## beta-Si3N4 (P63/m), V(Si) center, charge 0, spin 1, about Cs symmetry, nucleus: N with 1 N at 1.50 Å and 2 Si at 1.73 to 1.77 Å, part of the defect, 3.86 Å from the atom with the most spin
r2SCAN on HSE06 geometries results
remark: in a test radical the isotropic part was over 25% off the all-electron value
¹⁴N Fermi contact hyperfine constant: -0.23 MHz
nitrogen-14 anisotropic hyperfine parameter (A∥ − a)/2: 0.06 MHz

## pristine In–O bond near the a-SiO2/a-InGaZnO4 interface (structural model 2), 0.4 Å into the amorphous SiO2 from interface 1, total charge 0, reaction: among the atoms of In-O + HCl, a step that breaks In-O, In-O and In-O and forms In-O, In-O, In-Cl and Zn-O
HSE results
remark: one path at one site in one model; a more direct path may be much lower; an end point may not be fully relaxed; may include a change elsewhere in the stack; more than one step, with one saddle converged; the path dips below its end; not checked against measurements
reverse activation energy: 0.57 eV

## the reaction Ru(C6H6)(tmm)(g) + 2 N2H4(g) → Ru(s) + C6H6(g) + 4 HCN(g) + 5 H2(g), tmm: trimethylenemethane
ωB97M(2) with measured sublimation enthalpies results
remark: the same calculation in ωB97M-V missed its lab check
ΔHr at 298 K: 1.92 eV

## the gas-phase ion-pair formation e⁻ + GaF3(SMe2) → GaF2(SMe2)⁺ + F⁻ + e⁻
PBE0-D3(BJ)//ωB97X-D3(BJ) results
remark: not checked against measurements
thermochemical threshold at 0 K: 8.97 eV

## Mo(110), with half a layer of O in threefold hollows (2×1), surface O atom (bonded to 3 Mo, and to Ru of the adsorbate; 0.1 Å above the adsorbate-free surface's top heavy atom) beside reacted tricarbonyl(2,3-dimethylbutadiene)ruthenium (split into C8H10O2Ru (on Mo and O) and CO (on Mo)), coverage 0.89 per nm²
PBEsol ΔSCF on r2SCAN+rVV10 geometries results
remark: its lab check passed, but had no case like this; other products may be lower
oxygen 1s electron binding energy below the Fermi level after calibration against a single experimental peak: 530.78 eV

## RhSn2 (Cmce), r2SCAN structure, axes b < c < a
HSE results
G/A (ballistic) across (111): 0.379 ×10¹⁵ S/m²

## AlN(10-10) clean surface, reaction HfCl4 → HfCl3* + Cl* (dissociative adsorption), surface cell area 0.93 nm²
HSE06-D3(BJ)//r2SCAN+rVV10 results
remark: not checked against measurements
E_ads of the unreacted molecule (negative = bound): -5.66 eV

## a regular Zn-O bond near the interface of amorphous HfO2 on amorphous InGaZn4O7, 1.9 Å into the amorphous InGaZn4O7 from interface 2, total charge 0, reaction: among the atoms of Zn-O + HF, a step that breaks Zn-O, Zn-F, O-Hf, Hf-O and O-H and forms Zn-F, O-Hf, O-H and Hf-O
RPBE + transition-state theory with a kT/h prefactor results
remark: one path at one site in one model; a more direct path may be much lower; may include a change elsewhere in the stack; an end point may not be fully relaxed; not checked against measurements
decadic logarithm of the forward rate constant in 1/s, corrected for zero-point energy, at 125 °C: -0.7
decadic logarithm of the forward rate constant in 1/s, corrected for zero-point energy, at 400 °C: 5.1
log10 k_−1 (k_−1 in s⁻¹, reverse step, ZPE-corrected) at 125 °C: 4.2
log10 k_−1 (k_−1 in s⁻¹, reverse step, ZPE-corrected) at 400 °C: 8.0